H at an interstitial site in amorphous In-Ga-Zn oxide (In:Ga:Zn = 2:3:1 at. ratio), EF = E_CBM, μ = ½E(H2) by DD-PBE0 (remark: a learned potential made the glass; not checked against measurements; some of its traps are shallow in r2SCAN, and may ionise in a larger cell) -> formation energy spread (1σ) over sites at charge -1 0.47 eV
interstitial Cl in amorphous In-Ga-Zn oxide (In:Ga:Zn = 2:1:1), Fermi level at the conduction band minimum, against ½Cl2 by r²SCAN (remark: a learned potential made the glass; not checked against measurements) -> formation energy spread (1σ) over sites at charge -1 0.60 eV
H_i in a-In-Zn-O (In:Zn = 5:1), EF = E_CBM, μ = ½E(H2) by DD-PBE0 (remark: a learned potential made the glass; not checked against measurements) -> formation energy spread (1σ) over sites at charge +1 0.26 eV, standard deviation of E_form across sites for q = -1 (only the hydride included at q = -1) 0.36 eV
substitutional nitrogen impurity (N_O) in low-density (5.53 g cm⁻³) amorphous InGaZnO4, EF = CBM, chemical-potential references ½N2, ½O2 by HSE (remark: a learned potential made the glass; not checked against measurements, and a related check on crystals missed; a single hole may be bound too weakly) -> formation energy spread (1σ) over sites at charge 0 0.19 eV
H_i in a-Ga-Zn-O (Ga:Zn = 1:5), EF = E_CBM, μ = ½E(H2) by HSE06 (relaxed in HSE06) (remark: a learned potential made the glass; not checked against measurements) -> formation energy spread (1σ) over sites at charge +1 0.27 eV, standard deviation of E_form across sites for q = -1 (only the hydride included at q = -1) 0.31 eV
two H at a single O vacancy site in amorphous In Ga Zn oxide with In, Ga and Zn in the atomic ratio 1:1:4, EF = CBM, chemical-potential references ½O2, ½H2 by HISS (remark: a learned potential made the glass; not checked against measurements) -> formation energy spread (1σ) over sites at charge +2 0.35 eV, formation energy spread (1σ) over sites at charge 0 0.45 eV
F occupying the oxygen site in amorphous 1:2:1 In-Ga-Zn oxide, EF = CBM, chemical-potential references ½F2, ½O2 by HISS (remark: a learned potential made the glass; not checked against measurements) -> formation energy spread (1σ) over sites at charge +1 0.29 eV
an O vacancy holding one H in amorphous In-Ga-Zn oxide (In:Ga:Zn = 1:3:2), Fermi level at the conduction band minimum, against ½O2 and ½H2 by r²SCAN (remark: a learned potential made the glass; not checked against measurements) -> formation energy spread (1σ) over sites at charge +1 0.45 eV
H_i in a-In-Ga-O (In:Ga = 2:1), EF = E_CBM, μ = ½E(H2) by r²SCAN (remark: a learned potential made the glass; not checked against measurements; some of its traps are shallow in r2SCAN, and may ionise in a larger cell) -> formation energy spread (1σ) over sites at charge -1 0.36 eV
chlorine incorporated in place of oxygen in the amorphous In2O3 network, EF = CBM, chemical-potential references ½Cl2, ½O2 by DD-PBE0 (remark: a learned potential made the glass; not checked against measurements; some sites trap no further electrons) -> formation energy spread (1σ) over sites at charge +1 0.51 eV
Cl_i in a-In-Zn-O (In:Zn = 1:3), EF = E_CBM, μ = ½E(Cl2) by HISS (remark: a learned potential made the glass; not checked against measurements) -> formation energy spread (1σ) over sites at charge -1 0.23 eV
an O vacancy in amorphous In-Ga-Zn oxide (In:Ga:Zn = 2:1:3), Fermi level at the conduction band minimum, against ½O2 by HISS (remark: a learned potential made the glass; not checked against measurements) -> formation energy spread (1σ) over sites at charge +2 0.70 eV
chlorine substituting for oxygen in amorphous indium zinc oxide with In:Zn = 2:1, EF = CBM, chemical-potential references ½Cl2, ½O2 by DD-PBE0 (remark: a learned potential made the glass; not checked against measurements; some sites trap no further electrons) -> formation energy spread (1σ) over sites at charge +1 0.34 eV
F_i in a-In-Ga-O (In:Ga = 3:1), EF = E_CBM, μ = ½E(F2) by r²SCAN (remark: a learned potential made the glass; not checked against measurements) -> formation energy spread (1σ) over sites at charge -1 0.20 eV
substitutional H on an O site in amorphous gallium zinc oxide (Ga/Zn = 1/2), EF = CBM, chemical-potential references ½O2, ½H2 by HISS (remark: a learned potential made the glass; not checked against measurements) -> formation energy spread (1σ) over sites at charge +1 0.41 eV
two H at a single O vacancy site in amorphous In Ga Zn oxide with In, Ga and Zn in the atomic ratio 4:1:1, EF = CBM, chemical-potential references ½O2, ½H2 by DD-PBE0 (remark: a learned potential made the glass; not checked against measurements) -> formation energy spread (1σ) over sites at charge +2 0.33 eV, formation energy spread (1σ) over sites at charge 0 0.41 eV